{"formula": "AsAt3", "sg": "R-3, rhombohedral", "case": "at 6 GPa", "xc": "rVV10", "remark": "without LO-TO splitting", "highest phonon wavenumber at q = 0 (without LO–TO splitting) [cm-1]": 182}
{"formula": "Cu4ZrLi", "sg": "F-43m, cubic", "xc": "LAK", "DOS within ~0.2 eV of EF [states/eV per atom]": 0.543}
{"formula": "GaNbSc2C", "sg": "P4/mmm, tetragonal", "xc": "HSE06 hybrid DFT", "bulk modulus K [GPa]": 137}
{"formula": "ordered In0.5Ga0.5S", "sg": "R3m, rhombohedral", "case": "-1% uniaxial strain along [0001]", "xc": "HSE06+D3(BJ)", "wavenumber of the lowest-lying optical phonon at the Brillouin zone centre (negative if imaginary) [cm-1]": 28.03}